Task: estimate the GGA-PBE result for Li4Co3Si in R32.
Answer: largest single-site spin moment (m_max) 1.180 μB